DFT results

With PBEsol on HSE06 geometries, we obtain for La on Hf's site next to Nb on Hf's site in monoclinic HfO2 (P21/c) (charge -1, spin 1/2, about C1 symmetry, nucleus: Hf with 7 O at 2.04 to 2.25 Å, 3.51 Å from the atom with the most spin) (remark: hardly checked against measurements for such a metal; the isotropic part lacks core polarization) an isotropic ¹⁷⁷Hf hyperfine coupling a of 6.17 MHz and an axial ¹⁷⁷Hf hyperfine coupling b (A∥ = a + 2b) of 0.23 MHz.